DFT results

crystal  symmetry  case  functional  result
PdAgTe₄  P2/m  -  r2SCAN+rVV10  calculated band-gap energy (incl. SOC) 0.00 eV
GaAg₇  Fm3̄m  -  DFT (r2SCAN)  formation energy per atom 0.00 eV atom⁻¹
Ir₃Rh₂V₃  Immm  -  DFT (r2SCAN)  formation energy per atom -0.48 eV atom⁻¹
Rb2KReO4  I-4  -  DFT (r2SCAN)  volume per atom 20.1 Å^3/atom
C₂₁H₁₈O  P1̄  -  r2SCAN+rVV10  mean net atomic charge of C from Bader analysis 0.01 e; mean net atomic charge of H from Bader analysis 0.05 e; mean net atomic charge of O from Bader analysis -1.20 e
Pd7Pt2Bi2  Imm2  -  DFT (r2SCAN)  formation energy per atom -0.16 eV atom⁻¹
RbAuPo  Pmma  -  r2SCAN+rVV10 shifted to the HSE06 gap  n (E ∥ a, λ = 589 nm) 4.16; real part of the refractive index for E ∥ b at 589 nm 2.24; refractive index n_c at 589 nm 4.42
GaVIr₂  P4/mmm  -  DFT (r2SCAN)  B_0 261 GPa
Sn₃InI₈  R3̄m  119Sn Mössbauer spectroscopy  r2SCAN+rVV10  isomer shift at Sn nuclei (CaSnO₃ or SnO₂ standard) 4.05 mm/s; electric quadrupole splitting at the tin nucleus -0.06 mm/s; electric field gradient (EFG) V_zz at tin nuclei 0.69 ×10²¹ V/m²; EFG asymmetry parameter η at the Sn site 0.01
RhGaNa₂O₄  P2/m  -  DFT (r2SCAN)  electron effective mass 0.82 m₀
PdW₃B₃  Cmcm  -  DFT (r2SCAN)  calculated band gap 0.00 eV
Nb₂ZrGe₂  P4/mbm  -  DFT (r2SCAN)  bare intraband plasma frequency ħω_p 2.71 eV; minimum principal-axis bare plasma energy ħω_p,min 2.55 eV; lowest plasmon energy ħω_pl 19.12 eV; percentage of solar radiation absorbed by an opaque slab 44 %; light transmittance τ_v of a 10 nm layer 23 %; spectral width of the hyperbolic regime 0.00 eV
SnIn₂ZnP₄  I4̄2m  -  GW (G0W0@r2SCAN)  calculated band gap 1.47 eV
Ti6AgIn5  Cmmm  -  DFT (r2SCAN)  d ln μ/d ln V of the magnetic moment μ 0.91; bulk modulus −V(∂P/∂V) 100 GPa
SnCuLi₂  F4̄3m  -  DFT (r2SCAN)  volume-specific absorption cross-section σ_abs/V of a small sphere in H₂O (400–700 nm) 29 μm²/μm³; volume-specific absorption cross-section σ_abs/V of a small sphere in H₂O (700–1350 nm) 2.5 μm²/μm³
Al₃Hf₃N  Fd3̄m  -  DFT (r2SCAN)  B_0 153 GPa
TiIrSn  F-43m  -  DFT (r2SCAN)  total DOS at the Fermi energy calculated with SOC 1.04 per eV per atom
PbNiSe₂O₈  R3̄  -  hybrid DFT (HSE06)  largest magnitude of the magnetisation integrated over one Ni-centred atomic sphere 1.74 μB
Ag₄Ca₃Ba₂  P2₁/c  -  DFT (r2SCAN)  mean net atomic charge of Ba from Bader analysis 1.10 e; mean net atomic charge of Ca from Bader analysis 1.29 e; mean net atomic charge of Ag from Bader analysis -1.52 e
Rb₄V₆O₂₄Te₃  R3̄c  -  r2SCAN shifted to the HSE06 gap  direct absorption edge (α = 1 μm⁻¹) 4.05 eV; calculated E_onset − E_g 0.02 eV; direct absorption edge (α = 10 μm⁻¹) 4.53 eV; α at 589 nm (direct transitions only) 0.00 per μm; theoretical maximum power conversion efficiency of a 0.5 μm thick solar cell from direct absorption 0.0 %
PaIn₂KCl₈  P2/m  -  r2SCAN + SOC  SOC-induced valence-band spin splitting 0.00 meV; valence-band linear Rashba/Dresselhaus spin-splitting coefficient 0.00 eV Å; conduction band spin-splitting energy 0.00 meV; conduction band spin splitting parameter α_c 0.00 eV Å
Ga₂In₂Ag₅  C2/m  -  DFT (r2SCAN)  g(E_F) 0.30 per eV per atom
C₉H₇BrN₂O  P2₁/c  -  r2SCAN+rVV10  electric field gradient (EFG) V_zz at oxygen nuclei -13.9 ×10²¹ V/m²; EFG asymmetry parameter η at the O site 0.35; O NQCC (absolute value) 8.62 MHz; highest O NQR frequency 2.53 MHz; electric field gradient (EFG) V_zz at bromine nuclei 74.1 ×10²¹ V/m²; EFG asymmetry parameter η at the Br site 0.09
HfTe₂  P6₃mc  -  hybrid DFT (HSE06)  calculated band gap 0.06 eV
Ag₂Cs₃F₉  P3̄m1  -  DFT (r2SCAN)  electric field gradient (EFG) V_zz at silver nuclei 0.36 ×10²¹ V/m²; EFG asymmetry parameter η at the Ag site 0.00
PtCs₄S  P4/mmm  -  r2SCAN shifted to the HSE06 gap + SOC  calculated E_onset − E_g 0.41 eV; direct absorption edge (α = 10 μm⁻¹) 2.97 eV; α at 589 nm (direct transitions only) 1.2 per μm; theoretical maximum power conversion efficiency of a 0.5 μm thick solar cell from direct absorption 17.2 %
AlPtNi₁₄  Amm2  -  DFT (r2SCAN)  magnetic moment 0.60 Bohr magnetons per atom
ScAgRb₂I₆  Fm3̄m  -  hybrid DFT (HSE06)  calculated band gap 3.14 eV
NaAuN₄O₁₂  P2₁/c  -  DFT (r2SCAN)  N–O nearest-neighbor distance 1.21 Å; Au–O nearest-neighbor distance 2.00 Å; Na–O nearest-neighbor distance 2.42 Å
Ag₄La₃Si₄  Immm  -  DFT (r2SCAN)  11 component of the elastic stiffness tensor in Voigt notation 156 GPa; 12 component of the elastic stiffness tensor in Voigt notation 63.5 GPa; 13 component of the elastic stiffness tensor in Voigt notation 49.4 GPa; 22 component of the elastic stiffness tensor in Voigt notation 140 GPa; 23 component of the elastic stiffness tensor in Voigt notation 45.6 GPa; 33 component of the elastic stiffness tensor in Voigt notation 167 GPa
NaEuPO4  Cmcm  -  DFT (r2SCAN)  m_h* (∥ c) 6.1 m₀
InK₂Cl₃  Pmmn  -  r2SCAN+rVV10 shifted to the HSE06 gap  long-wavelength refractive index 1.81; ion-clamped dielectric constant 3.27; n at 589 nm 1.87; long-wavelength birefringence 0.049; birefringence at a wavelength of 589 nm 0.072; ν_d 16